Computed values

We ran r²SCAN+rVV10 on the band of the O-H stretch of weakly hydrogen-bonded OH bonded to Si (the lower in wavenumber of 2 such; one mode per cell) at the reacting site after the step O-H* + HfCp2Me2 → O-Hf(C5H5)2Me* + CH4 on α-cristobalite SiO2(101) with 4.9 single silanols per nm² (1.6 nm² cell) (remark: not checked against measurements; the product may have lower forms) and found that its out-of-plane IR intensity per cell is 170 km/mol.